{"formula": "Y2Hf3ZrRh6", "sg": "I4mm", "xc": "PET-OMat-S (machine-learned potential)", "cell volume per atom [Å³ per atom]": 18.6}
{"formula": "SrAgAsS4", "sg": "I-4", "xc": "HSE06", "cell volume per atom [Å³ per atom]": 29.7}
{"formula": "Ce2HfO6", "sg": "P-3m1", "case": "-2% uniaxial strain along [0001]", "xc": "PBEsol", "remark": "doubtful: the result may have an error that comes from the set-up or the analysis", "electron band mass [m₀]": 4.73}
{"formula": "BaMg2Cu3", "sg": "P4/mmm", "xc": "HSE06", "remark": "without LO-TO splitting", "top zone-centre optical mode [1/cm]": 260}
{"formula": "UIr3B2", "sg": "P6/mmm", "case": "+1% uniaxial strain along [0001]", "xc": "OFR2", "average DOS within approximately ±0.2 eV of the Fermi level [states/eV per atom]": 0.719, "spin polarization near EF [%]": 64.77, "maximum atom-resolved spin moment [Bohr magnetons]": 1.997}
{"formula": "Sr2Cu2MgO2Se2", "sg": "I4/mmm", "xc": "MACE-MPA-0 (machine-learned potential)", "cell volume per atom [Å³ per atom]": 17.1}
{"formula": "W2Nb3Ni", "sg": "Pmmm", "xc": "r2SCAN-L", "remark": "doubtful: it includes the strain energy of another functional's geometry", "ΔEf [eV atom⁻¹]": 0.29}
{"formula": "Mg2BeCd2HgS6", "sg": "Pm", "xc": "PBEsol", "calculated smallest valence-to-conduction band gap at the same k-point [eV]": 1.580}